monoclinic KSr<sub>2</sub>AcS<sub>4</sub> (P2/m) was studied in r²SCAN+rVV10 shifted to the HSE06 gap, where its n(0) equals 2.11, its high-frequency dielectric constant equals 4.43, its index of refraction at 589 nm equals 2.20, its double refraction at long wavelengths equals 0.053, its birefringence (λ = 589 nm) equals 0.064 and its energy at which direct absorption first reaches 1 per micrometre equals 3.50 eV.
Within r²SCAN+rVV10, triclinic C<sub>38</sub>H<sub>38</sub>O<sub>2</sub> (P-1) is found to have a calculated electronic band gap of 1.45 eV.
Within r2SCAN, orthorhombic BiSc<sub>2</sub>RuO<sub>8</sub> (Cmmm) is found to have a shortest Ru–O distance of 1.88 angstrom, a shortest Sc–O distance of 2.05 angstrom and a shortest Bi–O distance of 2.09 angstrom.
orthorhombic Ni<sub>3</sub>Cu<sub>3</sub>Zn<sub>2</sub> (Pmmm) was studied in r2SCAN, where its formation energy per atom equals -0.11 eV per atom.